Computed values

With HSE06-D3(BJ) on r2SCAN+rVV10 geometries, we obtain for a bilayer of GaSe-type GaInSe2 (Se-Ga-In-Se from the bottom) on ZrSe2 in AbC BccB stacking (stacking sequence read from the bottom up, capital letters denote anions, lattice-matched by strain) (remark: not checked against measurements) a ΔV (top vacuum − bottom vacuum) of -295.4 mV.
With HSE06-D3(BJ) on r2SCAN+rVV10 geometries, we obtain for a stack of two WSSe monolayers with opposing dipoles (S-W-Se/Se-W-S) in the AbA BcB arrangement (under -2% biaxial strain, stacking listed bottom to top, anions in uppercase) (remark: not checked against measurements) a ΔV (top vacuum − bottom vacuum) of -26.8 mV.